r2SCAN+rVV10 gives the band of the O-H stretch of weakly hydrogen-bonded OH bonded to Si (2 modes per cell) at the reacting site before the step O-H* + SiMe3Cl → O-SiMe2Cl* + CH4 on α-cristobalite SiO₂(101) surface with 4.9 single silanol groups per nm² (supercell cross-section 1.6 nm²) an average length of the stretching bonds of 0.968 Å, a Cartesian interatomic force constant along the bond of 47.1 eV/Å² and a d(H···O) of 2.30 Å.

LAK on r2SCAN geometries predicts that a Ga atom (bonded to 4 O at 1.81 to 1.88 Å) (the higher in coupling of 2 such) in amorphous InGaZnO4 (cooled at 3 K/ps) (defect-free, quenched sample 5) (remark: such values missed their lab check; a learned potential made the glass) has a ⁷¹Ga quadrupolar coupling constant C_Q of 18.5 MHz.

r2SCAN+rVV10 predicts that an unsupported 8-cation-layer (011) slab cleaved from ferroelectric o-HfO₂ (Pca21) (polar c axis, coverage of 5 H₂O per 37 Å² on each face) (remark: not checked against measurements; includes the effect of the field from its faces' net charge) has a slab energy in excess of the bulk crystal and free H₂O at 0 K, divided by the total area of both surfaces of -0.620 J/m^2 and a formation energy relative to monoclinic P21/c bulk and gas-phase H₂O at 0 K of -135.0 meV per cation.

transition-state theory on rev-vdW-DF2//r2SCAN+rVV10 predicts that the reaction [C2H3O2]* + RuCpEt(CO)2 → [C2H3O2]Ru(C5H5)Et(CO)* + CO (RuCpEt(CO)2 = dicarbonyl(cyclopentadienyl)(ethyl)ruthenium) at a full inhibitor layer of acetic acid (bound by AcOH → C2H3O2* + ½ H2; 7.6 per nm²) on Ru(0001) (clean surface) (1.57 nm² supercell, gas pressure 10 Pa) (remark: not checked against measurements; a higher saddle may lie on the way; an unconfirmed saddle; with estimated vibrations) has a common logarithm of the net per-site reaction rate in s⁻¹ at 150 °C, competition from other reactions ignored of -34.4, a common logarithm of the net per-site reaction rate in s⁻¹ at 250 °C, competition from other reactions ignored of -28.5 and a common logarithm of the net per-site reaction rate in s⁻¹ at 350 °C, competition from other reactions ignored of -24.3.